DFT (PBEsol) predicts that Pb in the Ag matrix at −1.2 GPa and a temperature of 295 °C (remark: positive pressure is hydrostatic tension) has an Ω_rel of the solute of 8.71 Å3 and an attempt frequency Γ0 of 1.63 THz. r2SCAN meta-GGA gives Cu₄HLaY in P6̄m2 a magnetic moment of 0.05 μB per atom. r2SCAN meta-GGA gives a Cu₃Rh₈Sn₆(0001) slab in R3̄ (remark: on (0001), nearest to Rh) an EFS(CH₄ dissociation, adjacent fragments, r²SCAN) of 0.60 eV. r2SCAN+rVV10 gives InSn₂Te₄ in R3̄m a V/N of 31.6 A^3/atom. r2SCAN+rVV10 predicts that F₇O₈Sc₅Sn₄ in P1 has a formation enthalpy of -3.17 eV/atom. DFT (PBEsol) predicts that Ti on nitride planes Al·Al·Ga·Al·Ga·Al·Al·Al on GaN at −2.1% strain, In in channel plane 2 (remark: planes in order from the GaN) has a mean value of the barrier height of 1.19 eV, a buckling of the flattest nitride plane of 0.59 Å and a depth of the confined electron gas of 3.51 Å. r2SCAN meta-GGA gives the (11-21) surface of Pd2P in P-62m a surface energy of 0.69 J/m². PBEsol gives Si: the Si(001) surface with 1 Br, 1 Cl and 2 H added, structure fd0c02 an energy referenced to the starting point of -1.57 eV. r2SCAN meta-GGA predicts that an AlLaSi(112̄2) slab in P6̄m2 has a surface energy of 1.08 J/m². r2SCAN meta-GGA gives Li2PO2N in Cmc21 a magnetic moment of 0.00 μB per atom. DFT (PBE) gives B₄CaTa in P6/mmm a V/N of 10.4 A^3/atom. r2SCAN meta-GGA predicts that AlLaSi₂ in P3̄m1 has a crystallographic density Dx of 4.24 g/cm^3, a decomposition energy (negative if stable) of -5 meV per atom, an E_coh per atom of 4.78 eV/atom and a N(EF) of 0.29 per eV per atom. optB86b-vdW gives massicot (OPb) a formation enthalpy of -1.19 eV/atom. Measurements on OPb (Pbcm) find a formation enthalpy of -52.07 kcal/mol (yellow, orthorhombic, 298 K). r2SCAN meta-GGA gives a G-phase Al₁₂Mn(110) slab a surface energy of 1.25 J/m². PET-MAD, harmonic (on a structure that the potential relaxed and DFT didn't) gives InLiO₂ in R3̄m (element: Li) a frequency of the softest zone-centre optic mode with a machine-learning interatomic potential (negative when imaginary) of 102 cm⁻¹, a maximum phonon frequency at Γ from a machine-learned interatomic potential (no NAC) of 509 cm⁻¹, a lowest phonon frequency at cell-doubling wavevectors from a machine-learning potential (negative if imaginary) of 55 cm⁻¹ and an upper limit of the phonon spectrum predicted by an ML potential of 585 cm⁻¹. r2SCAN meta-GGA predicts that Au₂Pt₃ in P3̄m1 has a V/N of 16.1 A^3/atom. HSE06 hybrid DFT predicts that Cl₃₂Cu₇Ga₇Hg₂ in P1 has a computed VBM–CBM gap of 1.94 eV. vdW-DF-cx predicts that Cu₂Se₄W in I4̄2m has a computed smallest direct bandgap minus fundamental bandgap of an isolated layer of 0.31 eV, an isolated-layer ionization energy IE (work function if metallic) of 5.24 eV, a work function difference ΔΦ between the two faces of a free-standing layer of 0.00 eV, a computed band gap increase from bulk to freestanding monolayer of 0.09 eV and a net sheet magnetisation of a free-standing layer of 0 μB per nm². r2SCAN meta-GGA gives NaHf4Sn2Si in I4/mcm (no spin) a V/N of 20.6 A^3/atom. r2SCAN+rVV10 predicts that AgBaNdS₃ in Cmcm (remark: 4f moments left out) has a magnetic moment of 0.00 μB per atom. DFT (PBE) predicts that Au₃BaLa₂Si₃ in P6̄m2 has a magnetic moment of 0.00 μB per atom. r2SCAN meta-GGA gives FeSi53 in F-43m a formation enthalpy of 0.05 eV/atom. PBEsol predicts that SiC: 4H-SiC with 2 C, 1 F and 1 N added, in charge state +1, structure a51269 has an energy referenced to the starting point of -5.75 eV. r2SCAN meta-GGA gives Pa2NiGa4Bi2 in I4/mmm a formation enthalpy of -0.33 eV/atom. r2SCAN+D4 gives FNbO₂ in Pma2 a formation enthalpy of -3.09 eV/atom. r2SCAN meta-GGA gives CsLiO₄S in Pnma a depth of the hole polaron level of 2.66 eV and a stabilisation energy of the self-trapped hole relative to the delocalised hole of 1.08 eV. r2SCAN+rVV10 gives La₅Ni₆Si₆ in I4/mmm a V/N of 18.7 A^3/atom. learned potential, on a structure that it relaxed and DFT didn't predicts that a B₂CeIr₂(001) slab in I4/mmm has an E_ads(N) from an ML potential on its own relaxed geometry without DFT relaxation of -2.58 eV, an E_ads(O) from an ML potential on its own relaxed geometry without DFT relaxation of -2.82 eV and a ΔΔE_ads(N − O) with both relaxation and energies from a machine-learning interatomic potential and no DFT relaxation of 0.24 eV. r2SCAN meta-GGA gives an As₆Co₄K₃W₂(001) slab in I4̄m2 a surface energy of 0.36 J/m². DFT (PBE) predicts that a NbSSe(0001) slab in R3m has a surface energy of 0.01 J/m². r2SCAN+rVV10 gives a HfTi(101̄2) slab in P6̄m2 a surface energy of 2.24 J/m². r2SCAN+rVV10 predicts that Be₅Pt in F4̄3m has a formation enthalpy of -0.47 eV/atom.